First-principles data

| Formula | Symmetry | System | Theory | Result | experimental value |
|---|---|---|---|---|---|
| Cd5MgSe3Te3 | P3m1 | - | GGA-PBEsol | cell parameter a 4.442 Å; lattice parameter c 21.75 Å | - |
| CdZnW2O8 (cadmium zinc tungsten oxide) | P2 | F substitutional on O (site 2 of 4), with 6.25% fluorine | GGA-PBEsol | cell parameter a 4.839 Å; lattice constant b 5.833 Å; lattice parameter c 5.078 Å; ⟨d_NN⟩ (dopant site, 4-fold coordination) 2.273 Å; per-atom volume change ΔV/V_0 1.271 % | - |
| BaSrTi2O6 (barium strontium titanium oxide) | R3m | N substitutional on O (5-fold site), with 16.7% nitrogen | GGA-PBEsol | cell parameter a 5.613 Å; lattice parameter c 13.73 Å; ⟨d_NN⟩ (dopant site, 2-fold coordination) 2.014 Å; per-atom volume change ΔV/V_0 1.364 % | - |
| CdI2-type TiTe2 | - | - | r2SCAN+D3(BJ) | cell parameter a 3.779 Å; lattice parameter c 6.543 Å; mass density 6.217 g/cm³; mean nearest-neighbor separation 2.762 Å; mean interlayer distance 6.543 Å | a = 3.77, c = 6.49 Å (hexagonal), density 6.24 g/cm³ |
| Ag6SnSb (silver tin antimonide) | Pmm2 | - | GGA-PBE | cell parameter a 4.841 Å; lattice constant b 6.094 Å; lattice parameter c 5.337 Å | - |
| wurtzite MgS | - | - | r²SCAN | cell parameter a 4.022 Å; lattice parameter c 6.447 Å | - |
| ordered Sc0.5Al0.5N | P3m1 | - | GGA-PBE | cell parameter a 3.340 Å; lattice parameter c 5.209 Å | - |
| TiSiO4 | Pmc21 | - | r²SCAN | cell parameter a 5.629 Å; lattice constant b 7.530 Å; mass density 2.141 g/cm³; mean nearest-neighbor separation 1.679 Å; shortest interatomic distance 1.615 Å | - |
| ScB2N3 | C2/m | - | GGA-PBE | cell parameter a 12.22 Å; lattice constant b 2.608 Å; lattice parameter c 7.718 Å; mass density 3.292 g/cm³; mean nearest-neighbor separation 1.583 Å; conventional-cell β 117.0 degrees | - |
| ZrTiSi4 | F222 | - | GGA-PBEsol | cell parameter a 4.925 Å; lattice constant b 8.423 Å; lattice parameter c 8.731 Å | - |
| B20 CoGe | - | Cu substitutional on Co, with 6.25% copper | GGA-PBE | cell parameter a 4.649 Å; ⟨d_NN⟩ (dopant site, 13-fold coordination) 2.675 Å; per-atom volume change ΔV/V_0 0.887 % | - |
| TiNbAlC (titanium niobium aluminum carbide) | P-6m2 | - | r²SCAN | cell parameter a 3.068 Å; lattice parameter c 13.88 Å | - |
| Ge2SSe | Pmn21 | - | rev-vdW-DF2 | cell parameter a 3.779 Å; lattice constant b 10.79 Å; lattice parameter c 4.377 Å | - |
| Na2MoO4 (sodium molybdenum oxide) | I41/amd | vanadium substitutional on Mo, substitution level 1/4 | r²SCAN | cell parameter a 6.390 Å; lattice parameter c 9.014 Å; ⟨d_NN⟩ (dopant site, 4-fold coordination) 1.720 Å; per-atom volume change ΔV/V_0 -0.818 % | - |
| Mg3ZnSe4 | Cmmm | Sb substituting for Mg (site 2 of 2), 1 in 12 | GGA-PBEsol | cell parameter a 7.714 Å; lattice constant b 10.92 Å; lattice parameter c 3.847 Å; ⟨d_NN⟩ (dopant site, 6-fold coordination) 2.796 Å; per-atom volume change ΔV/V_0 2.398 % | - |
| intermetallic LiAl3 | - | (111) thin film, ≈12-Å-thick layer | GGA-PBEsol | cell parameter a 5.659 Å; mean nearest-neighbor separation 2.800 Å; separation of the outermost nuclei along the surface normal 9.628 Å | - |
| intermetallic Ag11CuSn4 | Pmm2 | Ge substitutional on Sn (site 1 of 4), with 12.5% germanium | GGA-PBE | cell parameter a 4.817 Å; lattice constant b 5.987 Å; lattice parameter c 10.46 Å; ⟨d_NN⟩ (dopant site, 12-fold coordination) 2.962 Å; per-atom volume change ΔV/V_0 -0.991 % | - |
| KNaSe (potassium sodium selenide) | Pnma | Cd substitutional on Na, with 12.5% cadmium | GGA-PBE | cell parameter a 8.157 Å; lattice constant b 4.824 Å; lattice parameter c 8.884 Å; ⟨d_NN⟩ (dopant site, 4-fold coordination) 2.995 Å; per-atom volume change ΔV/V_0 1.123 % | - |
| rutile SnO2 | P42/mnm | - | GGA-PBEsol | cell parameter a 4.762 Å; lattice parameter c 3.206 Å; mass density 6.885 g/cm³; mean nearest-neighbor separation 2.062 Å; shortest interatomic distance 2.062 Å | a = 4.737, c = 3.186 Å (rutile, 298 K), density 6.95 g/cm³ (298 K) |
| Si3CGe2 | Imm2 | - | GGA-PBEsol | cell parameter a 3.599 Å; lattice constant b 10.94 Å; lattice parameter c 5.166 Å | - |
| MgGeN2 | R-3m | - | GGA-PBEsol | cell parameter a 2.964 Å; lattice parameter c 14.92 Å | - |
| Ru2Si (ruthenium silicide) | Pnma | - | GGA-PBEsol | cell parameter a 5.232 Å; lattice constant b 3.992 Å; lattice parameter c 7.380 Å; mass density 9.920 g/cm³; mean nearest-neighbor separation 2.436 Å; shortest interatomic distance 2.434 Å | density 9.749 g/cm³ (X-ray) |
| ordered Ta0.5Nb0.5B | Amm2 | Cl substitutional on B (site 1 of 2), with 7.14% chlorine | GGA-PBEsol | cell parameter a 3.212 Å; lattice constant b 3.280 Å; lattice parameter c 8.672 Å; ⟨d_NN⟩ (dopant site, 2-fold coordination) 2.323 Å; per-atom volume change ΔV/V_0 2.326 % | - |
| ordered Hf0.5Zr0.5N | P4/nmm | Cl substitutional on N (next to 5 Hf and 1 Zr), substitution level 1/16 | GGA-PBEsol | cell parameter a 3.232 Å; lattice parameter c 9.134 Å; ⟨d_NN⟩ (dopant site, 6-fold coordination) 2.491 Å; per-atom volume change ΔV/V_0 3.024 % | - |
| defect chalcopyrite SnHg2Se4 | - | - | GGA-PBE | cell parameter a 5.929 Å; lattice parameter c 11.98 Å | a = 5.779 Å (thiogallate (defect chalcopyrite)) |
| Sr4SiIBr3 | P-43m | - | DFT-LDA | cell parameter a 7.119 Å | - |
| Sb | - | (0001) film, about 15 Å thick | GGA-PBEsol | cell parameter a 4.311 Å; mean nearest-neighbor separation 2.921 Å; separation of the outermost nuclei along the surface normal 12.69 Å | - |
| LuRh3B2 | P6/mmm | - | r²SCAN | cell parameter a 5.338 Å; lattice parameter c 3.128 Å; mass density 10.87 g/cm³; mean nearest-neighbor separation 2.343 Å; average distance between Lu and its 20 nearest neighbours 3.093 Å | - |
| CoAg | P-6m2 | - | GGA-PBEsol | cell parameter a 2.669 Å; lattice parameter c 4.470 Å; mass density 10.05 g/cm³; mean nearest-neighbor separation 2.669 Å; shortest interatomic distance 2.669 Å | - |
| NbSi3C4 | P3m1 | - | r²SCAN | cell parameter a 3.133 Å; lattice parameter c 10.62 Å | - |
| GeSi9 | I-4 | Bi substituting for Ge, 1 in 4 | GGA-PBEsol | cell parameter a 8.678 Å; lattice parameter c 5.481 Å; ⟨d_NN⟩ (dopant site, 4-fold coordination) 2.652 Å; per-atom volume change ΔV/V_0 1.298 % | - |
| NiTi | P21/m | Ag substituting for Ni, under -1.5% of biaxial strain in the (010) plane, 8.33% Ag | GGA-PBE | cell parameter a 2.883 Å; lattice constant b 4.158 Å; lattice parameter c 4.849 Å; ⟨d_NN⟩ (dopant site, 11-fold coordination) 2.711 Å; per-atom volume change ΔV/V_0 1.775 % | - |